CaTcF<sub>6</sub> (Fm-3m, no. 225) by LDA → average volume per atom 17.3 Å³ per atom
La<sub>4</sub>Pd<sub>2</sub>Ag<sub>5</sub> (P2/m, no. 10), (1 0 0) surface plane, film 14.8 angstroms in thickness by HISS → WF 3.49 eV
Ag<sub>6</sub>Al (R-3, no. 148), (0001) surface plane, film 7.0 angstroms in thickness by r2SCAN+SOC (remark: doubtful) → DOS near E<sub>F</sub> (about ±0.2 eV) 0.335 states/eV per atom
Ag<sub>6</sub>GaAl (P4/mmm, no. 123), Cd<sub>Ag</sub> defect (next to 8 Ag and 4 Ga), 1 of 24 replaced by r²SCAN → cell length a 4.081 Å, lattice constant c 8.116 Å, doped-site bond distance d<sub>avg</sub>, averaged over the 12 nearest neighbours 2.918 Å, change in average atomic volume 0.691 %